Simulation summary

formula & symmetry & case & functional & result \\
\hline
beta-trisilicon tetranitride & P63/m & applied [11-20]–[1-100] shear of +2.25% & PBE & mean distance to the nearest neighbour 1.744 Å; shortest distance from Si to its first shell of neighbours 1.739 Å; longest distance from Si to its first shell of neighbours 1.752 Å \\
ZnCdS2 & P3m1 & -4.5% (0001) biaxial strain, out-of-plane dimension fixed & PBE & mean distance to the nearest neighbour 2.359 Å; shortest distance from S to its first shell of neighbours 2.289 Å; longest distance from S to its first shell of neighbours 2.481 Å \\
HfZrO4 (hafnium zirconate) & Pc & +2.25% (010) biaxial strain, out-of-plane dimension fixed & PBE & mean distance to the nearest neighbour 2.092 Å; shortest distance from Zr to its first shell of neighbours 2.076 Å; longest distance from Zr to its first shell of neighbours 2.371 Å \\
MoW3Se8 & Pmm2 & +1.6% uniaxial deformation along [100], cell otherwise fixed & rev-vdW-DF2 & mean distance to the nearest neighbour 2.543 Å; shortest distance from Mo to its first shell of neighbours 2.544 Å; longest distance from Mo to its first shell of neighbours 2.550 Å \\
SnCdSe2 & R-3m & on the lattice of SnZnSe2 & r²SCAN & mean distance to the nearest neighbour 2.810 Å; mean distance from the Cd site to its 6 nearest neighbours 2.780 Å \\
Ru2PdPtSi4 & Pm & at the lattice parameters of PtPdNi2Si4 & PBE & mean distance to the nearest neighbour 2.401 Å; mean distance from the Ru site to its 10 nearest neighbours 2.602 Å \\
anti-NiAs-type niobium(III) nitride & - & +1.6% (0001) biaxial strain, out-of-plane dimension fixed & PBE & mean distance to the nearest neighbour 2.235 Å; shortest distance from Nb to its first shell of neighbours 2.235 Å; longest distance from Nb to its first shell of neighbours 2.235 Å \\
MoWO6 & Pmm2 & +3% uniaxial deformation along [100], cell otherwise fixed & PBE & mean distance to the nearest neighbour 1.828 Å; shortest distance from W to its first shell of neighbours 1.747 Å; longest distance from W to its first shell of neighbours 1.956 Å \\
MnPS3 (manganese thiophosphate) & - & two-dimensional (2D) nanosheet, at the lattice parameters of MnPSe3 & PBEsol & mean distance to the nearest neighbour 2.173 Å; height between the outermost atoms 3.125 Å; mean distance from the S site to its first shell of neighbours 2.059 Å \\
Sn6GeSi9 & R3m & -1.5% uniaxial deformation along [11-20], cell otherwise fixed & PBE & mean distance to the nearest neighbour 2.468 Å; shortest distance from Si to its first shell of neighbours 2.356 Å; longest distance from Si to its first shell of neighbours 2.579 Å \\
CuH (cuprous hydride) & P63mc & +2% (10-10) biaxial strain, out-of-plane dimension fixed & PBEsol & mean distance to the nearest neighbour 1.735 Å; shortest distance from H to its first shell of neighbours 1.735 Å; longest distance from H to its first shell of neighbours 1.745 Å \\
CaMnSi & P4/nmm & +1.5% uniaxial strain along [001], other dimensions held & PBE & mean distance to the nearest neighbour 2.604 Å; shortest distance from Mn to its first shell of neighbours 2.394 Å; longest distance from Mn to its first shell of neighbours 2.394 Å \\
ZrHf2SiO8 & Amm2 & at the lattice parameters of Hf2ZrTiO8 & LDA & mean distance to the nearest neighbour 1.928 Å; mean distance from the Si site to its 4 nearest neighbours 1.842 Å \\
Ga2In2P3As & Pmm2 & +2% uniaxial deformation along [100], cell otherwise fixed & PBEsol & mean distance to the nearest neighbour 2.442 Å; shortest distance from Ga to its first shell of neighbours 2.382 Å; longest distance from Ga to its first shell of neighbours 2.476 Å \\
GaIn2Se3 & P-3m1 & at the lattice parameters of In2GaTe3 & PBEsol & mean distance to the nearest neighbour 2.946 Å; mean distance from the Se site to its 6 nearest neighbours 3.020 Å \\
VP2O7 & P21/c & -2.4% (001) biaxial strain, out-of-plane dimension fixed & PBEsol & mean distance to the nearest neighbour 1.562 Å; shortest distance from O to its first shell of neighbours 1.509 Å; longest distance from O to its first shell of neighbours 1.605 Å \\
MoTiN & I-4m2 & +2% uniaxial deformation along [001], cell otherwise fixed & PBEsol & mean distance to the nearest neighbour 2.068 Å; shortest distance from Mo to its first shell of neighbours 2.061 Å; longest distance from Mo to its first shell of neighbours 2.102 Å \\
MoTi3NbN5 & I4mm & on the lattice of HfTi3NbN5 & r²SCAN & mean distance to the nearest neighbour 2.136 Å; mean distance from the Mo site to its 6 nearest neighbours 2.186 Å \\
Ni2BaP2 & I4/mmm & +2% (001) biaxial strain, out-of-plane dimension fixed & PBE & mean distance to the nearest neighbour 2.508 Å; shortest distance from Ba to its first shell of neighbours 3.452 Å; longest distance from Ba to its first shell of neighbours 4.036 Å \\
ZrGa3 & I4/mmm & on the lattice of TiGa3 & PBE & mean distance to the nearest neighbour 2.693 Å; mean distance from the Zr site to its 12 nearest neighbours 2.841 Å \\
Cd3MgS4 & Cmmm & on the lattice of Cd3MgSe4 & PBEsol & mean distance to the nearest neighbour 2.715 Å; mean distance from the S site to its 6 nearest neighbours 2.801 Å \\
PbTl2Se3 & P-1 & at the lattice parameters of Tl2SnSe3 & PBEsol & mean distance to the nearest neighbour 2.765 Å; mean distance from the Pb site to its 4 nearest neighbours 2.973 Å \\
Cd5S3Se2 & R3m & +2% (0001) biaxial strain, out-of-plane dimension fixed & r²SCAN & mean distance to the nearest neighbour 2.595 Å; shortest distance from Cd to its first shell of neighbours 2.569 Å; longest distance from Cd to its first shell of neighbours 2.683 Å \\
CoFe7 & P2/m & +1.6% (100) biaxial strain, out-of-plane dimension fixed & PBE & mean distance to the nearest neighbour 2.462 Å; shortest distance from Co to its first shell of neighbours 2.462 Å; longest distance from Co to its first shell of neighbours 2.489 Å \\